Simulation summary

Formula; Space group; System; Functional; Remark; Result
Ru(C2H5)Cp adsorbed on Ru(0001); -; -; optB88-vdW//rev-vdW-DF2; the same calculation in rev-vdW-DF2 missed its lab check; formation energy relative to Ru(s), CH₄(g) and H₂(g) 6.24 eV
reaction Ti(N(CH3)2)2Cl2(g) + Si2Cl6(g) + 3 H2(g) → TiSi2(s) + 2 CH3NCH2(g) + 8 HCl(g); -; -; ωB97M(2) with measured sublimation enthalpies and rev-vdW-DF2's formation energy of the solid; the same calculation in ωB97M-V missed its lab check; reaction enthalpy at 298 K 7.99 eV
a-Al₂O₃ with an OH site density of 7.2 sites/nm²; -; "Mo(CO)6 adsorbed on a full inhibitor layer of bis(dimethylamino)dimethylsilane (bound by SiMe2(NMe2)2 + H* → SiC4H12N* + C2H7N; 1.8 per nm²), less one molecule per cell,, 1.11 nm² cell"; transition-state theory on rev-vdW-DF2//r2SCAN+rVV10; "not checked against measurements; one patch of a glass that a learned potential made; the slab has a lower form; with estimated vibrations"; "Arrhenius Ea for molecular desorption at 250 °C 0.52 eV; lg(k_des/s⁻¹), molecular desorption, T = 150 °C 10.2; lg(k_des/s⁻¹), molecular desorption, T = 250 °C 11.4; lg(k_des/s⁻¹), molecular desorption, T = 350 °C 12.2"
low quartz (SiO₂); -; copper in an interstitial position (Cuᵢ), in the lowest form on its migration path; r2SCAN; not checked against measurements; "lowest principal value of the defect elastic dipole, q = +1, Fermi energy at the valence-band maximum (expansion positive) 0.7 eV; median eigenvalue of Pij for q = +1 and EF = Ev (positive = lattice expansion) 1.1 eV; highest principal component of the elastic dipole tensor, P_max (charge state +1, Fermi level at the valence band maximum, positive for expansion of the host) 3.6 eV"
stepped 4H-SiC(0001̄) surface with bilayer steps, H-terminated except at the reaction site; -; "reaction SiHCl3(g) → SiCl3* + H* (dissociative adsorption; SiCl3 goes to the C atom and H to the Si atom) at an atom of a step's edge and the lower terrace's nearest (bare Si and bare C), 2.62 nm² cell"; HSE06-D3(BJ)//r2SCAN+rVV10; not checked against measurements; "reactant adsorption energy (negative if bound) -0.80 eV; reaction energy relative to the separated reactants -2.54 eV; energy change from the separated reactants to the product, at the best site located -3.99 eV"
formation of dmap* and SiH₂* from SiH₂OCH(CH₂N(CH₃)₂)(CH₃)* on the (111) surface of copper; -; dmap: 1-dimethylamino-2-propoxide; r2SCAN+rVV10//rev-vdW-DF2; the same calculation in rev-vdW-DF2 missed its lab check; ETS − EIS, with the adsorbed reactant as initial state 1.01 eV
hydrogenated amorphous carbon (a-C:H) with 36% H (modelled as C96H54); -; one NH3 molecule, at one cell's lowest site, centred 2.31 Å from the nearest atom of the undisturbed glass, closest contact H to H 2.04 Å; PBE0-D3(BJ) on r2SCAN+rVV10 geometries; "not checked against measurements; the glass is a bond-switching model; for the intact gas, which may also react with the glass"; incorporation energy relative to the isolated gas species (negative if bound) -0.33 eV
monoclinic HfO2; P21/c; N on O's site next to interstitial H, on the O site with 3 Hf neighbours at a mean 2.08 Å, net spin 1 μB at charge +3 and 0 μB at charge +2, in a metastable form at charge +2; HISS; "one charge is never the lowest (negative U); it has rearranged away from the named sites; the pair isn't bound at some charges; such values missed their lab check"; full width at half maximum of the emission band at 0 K for electron capture at charge +3 0.47 eV
InGaZnO₄ (amorphous, quench rate = 270 K/ps); -; "O atom (bonded to 1 In and 2 Ga; 3.18 Å from the defect) at an O vacancy (charge +2; the missing O was bonded to 1 In, 1 Ga and 1 Zn; nearest metals Zn at 2.0 Å, In at 2.3 Å, Ga at 2.5 Å, Zn at 3.1 Å and In at 3.3 Å)"; r2SCAN; "not checked against measurements; a learned potential made the glass; without the cell's charged background, about 0.2 eV higher per unit of positive charge; with the core hole its sign may differ"; "initial-state O 1s binding energy relative to the average for oxygen in the defect-free film 0.83 eV; O 1s binding energy shift in the initial-state approximation, relative to the same atom without the defect 0.42 eV"
amorphous In-Ga-O (In:Ga = 1:5) containing one interstitial O₂ molecule; -; at a site beside a void where it rests at charge 0 as a triplet O2 molecule, with O bonded to no metal, and O bonded to no metal, Fermi level at the conduction band minimum, against O2 gas; DD-PBE0; "a learned potential made the glass; not checked against measurements, and a related check on crystals missed; without dispersion; one site in one model"; "defect formation energy, q = 0 1.13 eV; defect formation energy, q = -1 -0.25 eV; defect formation energy, q = -2 -1.31 eV"
MoO2(acac)2 adsorbed on Mo(110) precovered with 9.1 H per nm²; -; 1.75 nm² cell, acac: acetylacetonate; optB88-vdW//rev-vdW-DF2; "the same calculation in rev-vdW-DF2 missed its lab check on clean surfaces; an adsorbed state may be short-lived"; change in adsorption energy relative to the clean surface (positive = weaker binding) 0.36 eV
Cu₂O(100) with a bridging OH density of 5.6 nm⁻², as a model of the native oxide on Cu; -; inhibitor layer of trimethoxy(propyl)silane (bound by Si(nPr)(OMe)3 + H* → SiC5H13O2* + CH4O), 1.43 nm² cell; rev-vdW-DF2//r2SCAN+rVV10; "r2SCAN+rVV10 missed its lab check on layers' densities and losses; this layer may not form"; full-layer coverage, until sites run out or further molecules gain over 0.5 eV less than the first 2.1 molecules per nm²
Mo-substituted IrSi(011) (Si-terminated, one Si → Mo, site depth 2.7 Å); -; axes b < a < c; RPBE on rescaled rev-vdW-DF2 geometries; "the same calculation in rev-vdW-DF2 missed its lab check on pure metals; a whole plane shifted sideways, so it may depend on the slab's size; reference state: a whole plane shifted sideways, so it may depend on the slab's size"; ΔE_seg (this site minus the equivalent site at 4.5 Å depth) -0.14 eV
reaction BH(AsH₃)(g) + e⁻ → B(AsH₃)⁻(g, weakly bound fragment complex) + H(g); -; -; ωB97M-V//ωB97X-D3(BJ); "not checked against measurements; a ground state's spin is unsure; a species has a lower, rearranged form; the neutral has a lower form"; Eth (thermochemical, 0 K) 2.67 eV
amorphous indium gallium zinc oxide with an atomic ratio of In:Ga:Zn = 1:1:4; -; Zn atom (bonded to 4 O at 1.90 to 2.08 Å), defect-free, quenched sample 3; LAK on r2SCAN geometries; "such values missed their lab check; a learned potential made the glass"; ⁶⁷Zn C_Q 21.1 MHz
Ga-Zn-O in the amorphous phase (Ga:Zn at. ratio 1:1); -; "O atom (bonded to 2 Ga and 1 Zn; 2.84 Å from the defect) at an O vacancy holding one H (charge +1; as H on metal; the missing O was bonded to 2 Ga and 2 Zn; nearest metals Zn at 1.8 Å, Zn at 2.0 Å, Ga at 2.5 Å, Zn at 3.0 Å and Ga at 3.0 Å)"; LAK on r2SCAN geometries; "such values missed their lab check; a learned potential made the glass"; C_Q (e²qQ/h) of ¹⁷O 4.39 MHz